{"formula": "mono-H-terminated Si(100)-(2×1) (one H bonded to each dimer atom)", "case": "etch step H2O2(g) → H2O (near the surface, with no covalent bond to it) + O (on the site's own Si and its neighbour Si), with the surface's Si-Si parted (the first reaction of H2O2 near the Si-H end group's bond of (*Si)2(*SiH)SiH), 1.18 nm² cell", "xc": "ωB97M-V//r2SCAN+rVV10", "remark": "not checked against measurements", "energy of adsorption before the reaction step (negative if bound) [eV]": -0.30, "E(product) − E(separated reactants) [eV]": -5.50}